Simulation summary

WN2 (tungsten nitride) in P63/mmc, hexagonal, (11-20) facet, slab thickness = 7.3 Å; DFT-PBEsol; average distance from each atom to its closest neighbor: 1.578 Å; film thickness t from the outermost nuclear positions: 5.750 Å; minimum interatomic distance: 1.322 Å
In2GaN3 (indium gallium nitride) in Cm, monoclinic; DFT-PBEsol; lattice parameter a: 12.61 Å; length of lattice vector b: 3.404 Å; c-axis length: 8.108 Å; conventional-cell β: 104.8 deg